{"compound": "loss of one H atom from adsorbed BHCl to the Ir(111) surface, leaving BCl* and H*", "method": "r2SCAN+rVV10//rev-vdW-DF2", "remark": "the same calculation in rev-vdW-DF2 missed its lab check; the saddle is mainly another motion than the bond's breaking", "forward activation barrier from the adsorbed reactant [eV]": 0.11}
{"compound": "SiCl2N(CH3)2 dissociation into N(CH3)2 and SiCl2 on the Si-terminated (011) surface of PtSi (lattice axes b < a < c)", "method": "optB88-vdW//rev-vdW-DF2", "remark": "the same calculation in rev-vdW-DF2 missed its lab check", "forward activation barrier from the adsorbed reactant [eV]": 0.67}
{"compound": "scission of CH3F* into CH3* and F* on Si-terminated MnP-type RhSi(011) (cell axes ordered b < a < c)", "method": "rev-vdW-DF2", "remark": "this method missed its lab check; a structure isn't fully relaxed", "forward activation barrier from the adsorbed reactant [eV]": 0.49, "ETS − E(gas-phase reactant) [eV]": 0.19}
{"compound": "bond scission in SiBrN(CH3)2* yielding SiN(CH3)2* + Br* on hexagonal MoSi2(10-11) terminated by Si atoms", "method": "r2SCAN+rVV10//rev-vdW-DF2", "remark": "the same calculation in rev-vdW-DF2 missed its lab check", "forward activation barrier from the adsorbed reactant [eV]": 0.58}